Relaxed structures from a DFT study of these cases:
- the reaction Hf(CH3COO)3* + F* + CH3COOH(g) → Hf(CH3COO)4* + HF(g) at a top Hf atom (originally bonded to 6 F; already out on the surface, 6.3 Å from its lattice site) on fluorinated monoclinic HfO2(-111), with 18.3 F per nm²
- the reaction Hf(CH3COO)4* → Hf vacancy + Hf(CH3COO)4(g) at a top Hf atom (originally bonded to 6 F; already out on the surface, 6.3 Å from its lattice site) on fluorinated monoclinic HfO2(-111), with 18.3 F per nm²
- the reaction Hf* + 4 F* → Hf vacancy + HfF4(g) at a top Hf atom (originally bonded to 6 F; already out on the surface, 6.3 Å from its lattice site) on fluorinated monoclinic HfO2(-111), with 18.3 F per nm²
- the reaction Hf* + 4 F* + 4 CH3COOH(g) → Hf vacancy + Hf(CH3COO)4(g) + 4 HF(g) at a top Hf atom (originally bonded to 6 F; already out on the surface, 6.3 Å from its lattice site) on fluorinated monoclinic HfO2(-111), with 18.3 F per nm²
- a top Hf atom (originally bonded to 6 F; already out on the surface, 6.3 Å from its lattice site) carrying 3 CH3COO (the surface has 3 F fewer) on fluorinated monoclinic HfO2(-111), with 18.3 F per nm²
- a top Hf atom (originally bonded to 6 F; already out on the surface, 6.3 Å from its lattice site) carrying 4 CH3COO (the surface has 4 F fewer) on fluorinated monoclinic HfO2(-111), with 18.3 F per nm²

They can include metastable forms and reference structures, such as a clean host or a free molecule. Learned potentials proposed many of the starting structures, and made any amorphous part.

A slab (C8F44H12Hf36O56), relaxed in r2SCAN+rVV10 with the first 48 atoms held:
156
Lattice="11.8704 0 0 -4.9449 11.0328 0 0 0 30" pbc="T T F"
F 9.338 1.95 6.002
F 3.736 5.632 6
F -1.868 9.308 6
F 6.496 1.331 6.55
F 0.893 5.012 6.549
F 7.156 8.689 6.55
F 2.478 2.904 6.79
F 8.741 6.584 6.793
F 3.136 10.257 6.793
F -0.059 2.375 6.91
F 6.208 6.051 6.912
F 0.603 9.726 6.913
F 7.902 3.656 7.112
F 2.297 7.333 7.113
F -3.308 11.009 7.113
F 10.588 0.273 7.436
F 4.982 3.952 7.436
F -0.624 7.63 7.437
O 4.238 0.622 7.831
Hf 9.644 2.478 7.787
O -1.368 4.301 7.831
Hf 4.039 6.155 7.787
O 4.898 7.978 7.832
Hf -1.566 9.832 7.787
Hf 6.326 0.195 8.047
Hf 0.721 3.875 8.045
Hf 6.986 7.552 8.046
Hf 3.796 2.488 8.232
Hf -1.809 6.166 8.234
Hf 4.457 9.844 8.233
F 8.348 0.873 8.5
F 2.743 4.551 8.499
F -2.862 8.229 8.502
Hf 0.484 0.349 8.714
Hf 6.749 4.027 8.713
Hf 1.143 7.705 8.713
F 1.806 2.053 8.871
O 5.873 2.157 8.941
F 8.072 5.729 8.873
O 0.267 5.835 8.941
F 2.467 9.407 8.875
O 6.533 9.512 8.942
O -0.677 2.062 9.205
O 5.588 5.74 9.205
O -0.017 9.419 9.206
O 8.494 3.226 9.455
O 2.889 6.904 9.455
O -2.716 10.583 9.456
O 3.799 2.909 10.188
O -1.793 6.589 10.172
O 4.473 10.296 10.171
O 6.611 0.189 10.495
O 1.005 3.871 10.518
O 7.261 7.559 10.486
O 0.21 0.265 10.803
O 6.485 3.943 10.816
O 0.881 7.623 10.82
Hf 5.485 1.99 11.108
Hf -0.113 5.662 11.126
Hf 6.148 9.326 11.1
O 4.208 0.424 11.249
O 4.855 7.775 11.223
Hf -0.271 2.307 11.254
O -1.384 4.079 11.282
Hf 5.974 5.998 11.289
Hf 0.381 9.677 11.297
Hf 8.542 3.498 11.518
Hf 2.924 7.15 11.502
Hf -2.68 10.844 11.477
O 9.665 1.687 11.631
O 4.024 5.364 11.551
O -1.561 9.046 11.551
Hf 8.371 0.098 11.745
Hf -2.842 7.472 11.736
Hf 2.769 3.785 11.797
O 1.758 1.838 12.047
O 8.023 5.55 11.998
O 2.429 9.211 12.058
O 7.234 1.899 12.301
O 1.634 5.6 12.338
O -3.968 9.273 12.308
O -1.202 6.506 12.649
O 5.079 10.142 12.65
O 4.505 2.878 12.699
F -0.171 2.64 13.335
O 5.991 6.328 13.336
O 0.478 10.062 13.359
O -2.273 10.946 13.533
O 8.705 3.679 13.6
O 3.278 7.354 13.596
O 2.393 3.675 13.919
O -3.239 7.369 13.896
O 8.054 0.03 13.967
F 0.716 7.525 14.003
Hf 7.681 5.409 14.096
O 0.184 0.105 14.162
Hf 1.476 1.655 14.197
Hf 2.171 9.095 14.164
Hf 7.707 2.128 14.458
F -0.023 5.168 14.514
Hf -3.532 9.401 14.515
O 6.449 3.807 14.568
Hf 1.971 5.673 14.622
F 6.263 8.747 14.551
Hf 5.201 10.769 14.629
F 5.707 1.351 14.686
Hf 4.505 3.419 14.718
Hf -1.265 6.883 14.691
F 9.763 1.692 14.831
Hf -0.676 10.706 14.92
F 3.4 1.688 15.036
O 4.021 5.32 15
Hf 4.904 7.103 15.007
O -1.526 8.898 14.95
F 3.997 9.136 15.264
F 9.284 5.509 15.465
F 6.703 6.234 15.722
F 1.093 9.792 15.749
F 2.34 7.423 15.762
F -2.827 10.959 15.779
O 0.751 2.317 15.964
F 7.7 2.072 16.376
F 1.79 4.876 16.353
F -0.385 6.896 16.407
O -3.909 8.745 16.454
F 5.669 10.655 16.495
O 4.609 3.111 16.732
F 4.342 0.19 16.877
F 4.816 7.316 16.911
C 0.82 2.299 17.243
H 10.631 2.5 17.644
H -0.316 4.001 17.689
C -3.9 9.068 17.695
O 1.786 1.786 17.845
C -0.299 2.946 17.976
C 4.781 3.05 17.999
O -3.522 10.188 18.115
H 6.683 3.911 18.201
H 1.176 8.134 18.15
H 5.362 5.07 18.28
H 7.989 7.1 18.45
H 6.411 7.866 18.436
Hf 3.113 0.33 18.649
C 5.68 4.076 18.603
C 7.469 8.039 18.646
O 4.242 2.183 18.715
O -1.212 9.279 18.667
H -0.179 2.841 19.049
C -0.037 9.568 19.092
C 1.017 8.528 19.158
O 0.164 10.779 19.404
H 1.94 8.932 19.561
H 5.693 3.998 19.685
H 7.616 8.357 19.673
H 0.662 7.693 19.764
F 2.548 0.514 20.44

A slab (C8F44H12Hf36O56), relaxed in r2SCAN+rVV10 with the first 48 atoms held:
156
Lattice="11.8704 0 0 -4.9449 11.0328 0 0 0 30" pbc="T T F"
F 9.338 1.95 6.002
F 3.736 5.632 6
F -1.868 9.308 6
F 6.496 1.331 6.55
F 0.893 5.012 6.549
F 7.156 8.689 6.55
F 2.478 2.904 6.79
F 8.741 6.584 6.793
F 3.136 10.257 6.793
F -0.059 2.375 6.91
F 6.208 6.051 6.912
F 0.603 9.726 6.913
F 7.902 3.656 7.112
F 2.297 7.333 7.113
F -3.308 11.009 7.113
F 10.588 0.273 7.436
F 4.982 3.952 7.436
F -0.624 7.63 7.437
O 4.238 0.622 7.831
Hf 9.644 2.478 7.787
O -1.368 4.301 7.831
Hf 4.039 6.155 7.787
O 4.898 7.978 7.832
Hf -1.566 9.832 7.787
Hf 6.326 0.195 8.047
Hf 0.721 3.875 8.045
Hf 6.986 7.552 8.046
Hf 3.796 2.488 8.232
Hf -1.809 6.166 8.234
Hf 4.457 9.844 8.233
F 8.348 0.873 8.5
F 2.743 4.551 8.499
F -2.862 8.229 8.502
Hf 0.484 0.349 8.714
Hf 6.749 4.027 8.713
Hf 1.143 7.705 8.713
F 1.806 2.053 8.871
O 5.873 2.157 8.941
F 8.072 5.729 8.873
O 0.267 5.835 8.941
F 2.467 9.407 8.875
O 6.533 9.512 8.942
O -0.677 2.062 9.205
O 5.588 5.74 9.205
O -0.017 9.419 9.206
O 8.494 3.226 9.455
O 2.889 6.904 9.455
O -2.716 10.583 9.456
O 3.807 2.914 10.185
O -1.79 6.602 10.174
O 4.474 10.275 10.177
O 6.609 0.195 10.497
O 1.014 3.882 10.507
O 7.26 7.573 10.505
O 0.213 0.264 10.799
O 6.474 3.942 10.82
O 0.869 7.61 10.812
Hf 5.507 1.984 11.116
Hf -0.118 5.658 11.123
Hf 6.126 9.346 11.129
O 4.202 0.42 11.229
Hf -0.287 2.316 11.234
O 4.848 7.772 11.239
O -1.389 4.088 11.252
Hf 5.983 6.001 11.298
Hf 0.383 9.675 11.273
Hf 8.529 3.498 11.529
Hf 2.922 7.144 11.495
Hf -2.674 10.849 11.474
O 9.671 1.697 11.571
O 4.028 5.353 11.582
O -1.559 9.051 11.578
Hf -2.854 7.471 11.732
Hf 8.38 0.122 11.758
Hf 2.768 3.772 11.776
O 1.746 1.834 12.028
O 8.023 5.555 11.994
O 2.415 9.18 12.018
O 7.254 1.915 12.317
O -3.959 9.296 12.331
O 1.62 5.597 12.364
O 4.45 2.785 12.697
O -1.205 6.487 12.668
O 5.112 10.184 12.691
F -0.083 2.818 13.297
O 6.03 6.371 13.332
O 0.496 10.146 13.32
O 8.738 3.704 13.58
O 3.274 7.355 13.606
O -2.312 11.013 13.595
O 3.064 11.006 13.833
O 2.408 3.676 13.917
O -3.235 7.38 13.875
F 0.693 7.579 13.994
Hf 7.694 5.371 14.116
Hf 2.198 9.124 14.119
O 0.2 0.146 14.239
Hf 1.451 1.724 14.162
F 9.91 1.733 14.357
O 6.406 3.79 14.355
F 6.26 8.758 14.547
Hf -3.561 9.424 14.486
Hf 7.819 2.136 14.576
Hf 2.013 5.685 14.602
Hf 4.519 3.409 14.678
F -0.015 5.304 14.734
Hf -1.294 6.958 14.661
Hf 5.136 10.811 14.74
F 5.799 1.376 14.842
O -1.519 8.958 14.816
Hf -0.624 10.745 14.853
O 4.05 5.32 14.952
Hf 4.934 7.104 14.974
F 3.383 1.678 15.103
F 3.976 9.118 15.286
F 9.311 5.578 15.472
F 6.669 6.144 15.731
F 1.064 9.736 15.708
F 2.276 7.385 15.779
F 8.577 0.701 16.014
O 0.833 2.192 16.044
F -2.731 10.817 15.999
F 8.051 3.167 16.195
F 1.886 4.834 16.342
O 8.025 8.501 16.365
F 5.948 10.546 16.481
O 4.656 3.178 16.729
O -0.634 7.231 16.655
F 4.495 0.227 16.876
F 4.801 7.302 16.886
C 0.449 1.999 17.248
H 10.227 2.232 17.248
H -0.744 3.739 17.332
C -0.463 8.1 17.574
C 7.942 8.601 17.628
C -0.771 2.713 17.7
O -1.236 9.081 17.727
C 4.11 3.087 17.876
O 1.069 1.24 18.033
H 8.026 6.513 17.98
Hf 2.815 0.025 18.086
H 1.507 8.568 18.103
O 3.459 2.083 18.259
H 3.81 5.123 18.301
H 6.464 7.254 18.26
O -3.687 9.669 18.26
C 7.54 7.394 18.399
H 1.062 6.903 18.472
C 0.705 7.93 18.486
H -0.867 2.673 18.781
C 4.27 4.258 18.786
H 5.333 4.484 18.885
H 7.769 7.521 19.453
H 0.455 8.267 19.491
H 3.82 4.073 19.756
F -1.667 10.903 19.913

A slab (C8F44H12Hf36O56), relaxed in r2SCAN+rVV10 with the first 48 atoms held:
156
Lattice="11.8704 0 0 -4.9449 11.0328 0 0 0 30" pbc="T T F"
F 9.338 1.95 6.002
F 3.736 5.632 6
F -1.868 9.308 6
F 6.496 1.331 6.55
F 0.893 5.012 6.549
F 7.156 8.689 6.55
F 2.478 2.904 6.79
F 8.741 6.584 6.793
F 3.136 10.257 6.793
F -0.059 2.375 6.91
F 6.208 6.051 6.912
F 0.603 9.726 6.913
F 7.902 3.656 7.112
F 2.297 7.333 7.113
F -3.308 11.009 7.113
F 10.588 0.273 7.436
F 4.982 3.952 7.436
F -0.624 7.63 7.437
O 4.238 0.622 7.831
Hf 9.644 2.478 7.787
O -1.368 4.301 7.831
Hf 4.039 6.155 7.787
O 4.898 7.978 7.832
Hf -1.566 9.832 7.787
Hf 6.326 0.195 8.047
Hf 0.721 3.875 8.045
Hf 6.986 7.552 8.046
Hf 3.796 2.488 8.232
Hf -1.809 6.166 8.234
Hf 4.457 9.844 8.233
F 8.348 0.873 8.5
F 2.743 4.551 8.499
F -2.862 8.229 8.502
Hf 0.484 0.349 8.714
Hf 6.749 4.027 8.713
Hf 1.143 7.705 8.713
F 1.806 2.053 8.871
O 5.873 2.157 8.941
F 8.072 5.729 8.873
O 0.267 5.835 8.941
F 2.467 9.407 8.875
O 6.533 9.512 8.942
O -0.677 2.062 9.205
O 5.588 5.74 9.205
O -0.017 9.419 9.206
O 8.494 3.226 9.455
O 2.889 6.904 9.455
O -2.716 10.583 9.456
O 3.799 2.908 10.188
O -1.794 6.589 10.172
O 4.473 10.295 10.172
O 6.611 0.189 10.496
O 1.005 3.87 10.518
O 7.262 7.559 10.487
O 0.211 0.265 10.803
O 6.485 3.943 10.816
O 0.881 7.623 10.819
Hf 5.484 1.99 11.108
Hf -0.113 5.662 11.126
Hf 6.149 9.327 11.101
O 4.855 7.776 11.225
O 4.208 0.423 11.253
Hf -0.272 2.308 11.252
O -1.384 4.08 11.284
Hf 5.974 5.998 11.289
Hf 0.381 9.676 11.297
Hf 8.541 3.498 11.518
O 4.024 5.364 11.549
Hf 2.925 7.15 11.502
O -1.561 9.045 11.55
Hf -2.679 10.841 11.478
O 9.664 1.687 11.629
Hf 8.372 0.099 11.746
Hf -2.843 7.471 11.736
Hf 2.77 3.786 11.796
O 1.758 1.837 12.046
O 8.023 5.549 11.998
O 2.43 9.21 12.057
O 7.234 1.899 12.302
O 1.634 5.599 12.336
O -3.968 9.273 12.311
O -1.202 6.506 12.649
O 4.505 2.879 12.7
O 5.083 10.147 12.65
F -0.174 2.632 13.334
O 5.989 6.324 13.337
O 0.476 10.058 13.359
O -2.277 10.944 13.537
O 8.703 3.678 13.6
O 3.278 7.354 13.594
O 2.391 3.674 13.918
O -3.24 7.366 13.897
O 8.053 0.028 13.966
F 0.719 7.52 14.005
Hf 7.678 5.408 14.097
O 0.19 0.101 14.185
Hf 1.477 1.656 14.19
Hf 2.172 9.093 14.162
Hf 7.705 2.126 14.456
F -0.023 5.16 14.508
F 6.26 8.745 14.548
Hf -3.53 9.397 14.519
O 6.448 3.805 14.574
Hf 1.969 5.672 14.623
Hf 5.201 10.767 14.633
F 5.706 1.349 14.682
Hf 4.504 3.418 14.721
Hf -1.264 6.877 14.69
F 9.763 1.69 14.827
O -1.524 8.89 14.95
Hf -0.676 10.702 14.925
F 3.397 1.687 15.033
O 4.019 5.318 15
Hf 4.901 7.102 15.01
F 3.995 9.134 15.265
F 9.282 5.507 15.468
F 6.701 6.232 15.723
F 1.092 9.783 15.75
F 2.348 7.417 15.764
F -2.794 10.938 15.798
O 0.751 2.311 15.96
F 7.703 2.067 16.375
F 1.787 4.871 16.352
F -0.372 6.884 16.4
O 7.943 8.749 16.455
F 5.651 10.655 16.502
O 4.599 3.112 16.736
F 4.369 0.214 16.871
F 4.82 7.317 16.913
C 0.815 2.306 17.238
H 10.627 2.502 17.643
H -0.331 4.01 17.65
C -3.924 9.069 17.696
O 1.776 1.794 17.849
C -0.305 2.963 17.96
C 4.794 3.022 17.999
H 1.181 8.139 18.077
O -3.57 10.196 18.119
H 6.726 3.808 18.195
H 5.451 5.018 18.286
H 7.924 7.078 18.399
H 6.384 7.913 18.489
Hf 3.096 0.315 18.619
C 5.732 4.012 18.602
C 7.46 8.033 18.646
O -1.25 9.258 18.562
O 4.244 2.159 18.712
H -0.181 2.882 19.036
C -0.084 9.515 19.031
C 0.951 8.457 19.098
O 0.128 10.712 19.385
H 0.547 7.584 19.612
H 1.849 8.819 19.589
H 5.75 3.927 19.685
H 7.669 8.32 19.672
F 2.553 0.484 20.418
